Computed values

| Formula | Symmetry | Case | Theory | κ_lat [W/m·K] | Lattice thermal conductivity without isotope scattering [W/m·K] | Lattice thermal conductivity at a crystallite size of 100 nm [W/m·K] | Lattice thermal diffusivity [mm²/s] | C_V/V [MJ/(m³ K)] | Heat-capacity-weighted anharmonic phonon linewidth as a percentage of frequency |
|---|---|---|---|---|---|---|---|---|---|
| ZnVO3 | No. 62 | calculated at 300 K | r²SCAN+U | 5.3 | 5.3 | 4.1 | 1.6 | 3.34 | 3.8 |